{"formula": "B2 CoFe", "case": "(110)-oriented surface, 8.0 Å film", "xc": "GGA-PBE", "electron work function [eV]": 4.86}
{"formula": "hexagonal NbW2CN2", "sg": "P-6m2, No. 187", "case": "(11-20)-oriented surface, 7.2 Å film", "xc": "DFT-LDA", "electron work function [eV]": 4.79}